{"compound": "Pt₂AuAg₃ (0001)", "space_group": "P3̄m1, No. 164", "system": "film 14.1 angstroms in thickness", "method": "DFT (PBEsol)", "surface energy per unit area [J/m²]": 1.1}
{"compound": "Ru₂Rh₃Pt₄ (100)", "space_group": "C2/m, No. 12", "system": "film 5.5 angstroms in thickness", "method": "r2SCAN+SOC", "remark": "doubtful: it includes the strain energy of another functional's geometry", "surface energy per unit area [J/m²]": 2.8}
{"compound": "Si3CSn2", "space_group": "Cm", "system": "(010) surface, 7.7 Å film", "method": "HSE06 hybrid DFT", "remark": "doubtful: it includes the strain energy of another functional's geometry", "surface energy per unit area [J/m²]": 1.2}
{"compound": "MnAu₄Ag (101)", "space_group": "P4/mmm, No. 123", "system": "film 9.4 angstroms in thickness", "method": "HSEsol", "remark": "not the ground state; doubtful: it includes the strain energy of another functional's geometry", "surface energy per unit area [J/m²]": 1.4}
{"compound": "NbCu₂ (112̄0)", "space_group": "P6/mmm, No. 191", "system": "film 10.6 angstroms in thickness", "method": "HISS", "remark": "doubtful: it includes the strain energy of another functional's geometry", "surface energy per unit area [J/m²]": 2.4}
{"compound": "Ba₃Ca (110)", "space_group": "P4/mmm, No. 123", "system": "film 6.8 angstroms in thickness", "method": "PET-OMAD-S (machine-learned potential)", "surface energy per unit area [J/m²]": 0.2}
{"compound": "TaW₃ (010)", "space_group": "Immm, No. 71", "system": "film 9.0 angstroms in thickness", "method": "HISS+SOC", "remark": "doubtful: it includes the strain energy of another functional's geometry", "surface energy per unit area [J/m²]": 3.8}
{"compound": "Eu₂O₂S (101̄1)", "space_group": "P3̄m1, No. 164", "system": "film 8.9 angstroms in thickness", "method": "r2SCAN meta-GGA", "surface energy per unit area [J/m²]": 1.4}
{"compound": "cobalt pyrophosphate (Co₂P₂O₇)", "space_group": "C2/m, No. 12", "system": "(110)-oriented surface, film 15.0 angstroms in thickness", "method": "HSE06 hybrid DFT", "surface energy per unit area [J/m²]": 0.4}
{"compound": "PtCu₆ (001)", "space_group": "I4/mmm, No. 139", "system": "film 11.4 angstroms in thickness", "method": "DFT (PBEsol)", "surface energy per unit area [J/m²]": 1.8}
{"compound": "CrTiCN", "space_group": "P4mm", "system": "(110) surface, 10.4 Å film", "method": "DFT (PBEsol)", "remark": "doubtful", "surface energy per unit area [J/m²]": 1.3}
{"compound": "CaSc₄Ni₅ (101)", "space_group": "P4/mmm, No. 123", "system": "film 12.4 angstroms in thickness", "method": "HSE06 hybrid DFT", "remark": "doubtful: it includes the strain energy of another functional's geometry", "surface energy per unit area [J/m²]": 1.6}
{"compound": "TiV₅W₆ (001)", "space_group": "Immm, No. 71", "system": "film 13.0 angstroms in thickness", "method": "r2SCAN meta-GGA", "surface energy per unit area [J/m²]": 3.1}
{"compound": "LaPb (001)", "space_group": "I4₁/amd, No. 141", "system": "film 5.5 angstroms in thickness", "method": "r2SCAN meta-GGA", "surface energy per unit area [J/m²]": 0.5}
{"compound": "MgSc2SnO6", "space_group": "P-3m1", "system": "(10-10) surface, 11.6 Å film", "method": "DFT (PBEsol)", "surface energy per unit area [J/m²]": 0.8}
{"compound": "RhCo₂Ni (100)", "space_group": "I4/mmm, No. 139", "system": "film 3.6 angstroms in thickness", "method": "DFT (PBEsol)", "surface energy per unit area [J/m²]": 2.6}